Simulation summary

The reaction aniline → C6H6N(CH3)* + H* (in which the surface's O-C bond parts, with what it took from the surface in brackets) on OCH3-terminated α-cristobalite SiO2(101) (4.9 OCH3/nm²) (cell footprint 1.63 nm²) was studied in r²SCAN+rVV10 (remark: a product has no bond to the surface, and might desorb), where its interatomic distance across the newly formed H–O bond in the relaxed product equals 0.98 Å and its interatomic distance across the newly formed N–C bond in the relaxed product equals 1.46 Å.